{"compound": "CaLaPt2Ni6B2", "space_group": "#191", "system": "-2% biaxial strain in the (0001) plane", "method": "r2SCAN meta-GGA", "(0001) out-of-plane strain [%]": 1.366}
{"compound": "Ca2HfTiO6", "space_group": "P4/mcc", "method": "AK13", "remark": "doubtful", "mh* (harmonic average over directions) [m₀]": 0.896}
{"compound": "PbCd2Se2Te", "space_group": "#156", "system": "on the lattice of PbMg2Se2Te", "method": "DFT-LDA", "near-Fermi-level density of states (DOS, window half-width ≈ 0.2 eV) [states/eV per atom]": 0.105}
{"compound": "Sc2CuC2", "space_group": "C2/m", "method": "MGGAC", "near-Fermi-level density of states (DOS, window half-width ≈ 0.2 eV) [states/eV per atom]": 0.317}
{"compound": "Hg6Cu", "space_group": "R-3m", "method": "DFT (PBEsol)", "formation energy from the elements [eV/atom]": 0.1}
{"compound": "Al3Se2S", "space_group": "#12", "system": "C2/m order", "method": "DFT-LDA", "near-Fermi-level density of states (DOS, window half-width ≈ 0.4 eV) [states/eV per atom]": 0.402}
{"compound": "Sc2InGaO6", "space_group": "#146", "method": "r2SCAN meta-GGA", "lattice parameter along the a axis [Å]": 5.301, "c lattice constant [Å]": 14.20, "theoretical density [g cm⁻³]": 5.339, "average nearest-neighbour interatomic distance [Å]": 2.028, "min. Sc–1NN distance [Å]": 2.057, "distance from Sc to its farthest first-shell neighbor [Å]": 2.195}
{"compound": "MnFe4Co4Ni", "space_group": "P4mm", "system": "-3% uniaxial strain along [110]", "method": "r2SCAN meta-GGA", "magnetization M [Bohr magnetons per atom]": 2.1}
{"compound": "NbNiSi3", "space_group": "#65", "method": "r2SCAN+rVV10", "formation energy from the elements [eV/atom]": -0.3}
{"compound": "LuInCl2Br4", "space_group": "#5", "method": "HSE06+D3", "mean distance d_avg of the 6 nearest atoms from the In site [Å]": 2.640}
{"compound": "LaNbO4", "space_group": "#141", "method": "r2SCAN meta-GGA", "conduction-band effective mass [m₀]": 1.11}
{"compound": "Ca2BiNbO6", "space_group": "#12", "system": "-3% uniaxial strain along [010], other dimensions held", "method": "DFT (PBEsol)", "theoretical minimum direct band gap [eV]": 2.003}
{"compound": "NbMoF6", "space_group": "#123", "method": "r2SCAN meta-GGA", "lattice parameter along the a axis [Å]": 5.829, "c lattice constant [Å]": 4.095, "theoretical density [g cm⁻³]": 3.614, "average nearest-neighbour interatomic distance [Å]": 2.048}
{"compound": "FeMn", "space_group": "#221", "method": "BEEF-vdW", "near-Fermi-level density of states (DOS, window half-width ≈ 0.2 eV) [states/eV per atom]": 1.193, "mean Fermi velocity ⟨vF⟩ [10⁵ m/s]": 3.059, "spin polarization near EF [%]": 48.80, "highest spin moment of any atom [μB]": 1.700}
{"compound": "Fe3Si4", "space_group": "#12", "system": "spins ferromagnetic", "method": "r2SCAN meta-GGA", "magnetization M [Bohr magnetons per atom]": 0.7}
{"compound": "V4C2SnGe", "space_group": "#187", "method": "DFT (PBEsol)", "elastic stiffness constant C44 [GPa]": 119.1, "Poisson's ratio (Voigt–Reuss–Hill average)": 0.270, "longitudinal sound velocity vl (polycrystalline) [km/s]": 6.719, "polycrystalline transverse sound velocity [km/s]": 3.774, "θD from the mean sound velocity [K]": 541.4}
{"compound": "GaAl3BAs5", "space_group": "#160", "system": "R3m order with 21% unlike pairs", "method": "DFT (PBEsol)", "theoretical bandgap [eV]": 0.2}
{"compound": "AgZnGaS3", "space_group": "#8", "method": "HSE06 hybrid DFT", "conduction-band effective mass [m₀]": 0.20}
{"compound": "Zr4AlIn", "space_group": "#51", "method": "HSE06 hybrid DFT", "remark": "doubtful: it includes the strain energy of another functional's geometry", "total energy with respect to the P-6m2-ordered phase [meV per atom]": -0.305}
{"compound": "La4AlSbSe2", "space_group": "P2/m", "method": "DFT (PBEsol)", "bulk modulus [GPa]": 61}
{"compound": "Nb2Mn3Co", "space_group": "R-3m", "method": "DFT (PBEsol)", "near-Fermi-level density of states (DOS, window half-width ≈ 0.2 eV) [states/eV per atom]": 1.102}
{"compound": "NiSe2", "space_group": "#12", "method": "r2SCAN+rVV10", "near-Fermi-level density of states (DOS, window half-width ≈ 0.2 eV) [states/eV per atom]": 0.530}
{"compound": "CH6N4O4", "space_group": "#14", "system": "at 2 GPa", "method": "PBEsol+D3", "remark": "doubtful", "mh* (harmonic average over directions) [m₀]": 1.825}
{"compound": "LaAu2", "space_group": "#65", "method": "HSE06 hybrid DFT", "theoretical bandgap [eV]": 0.0}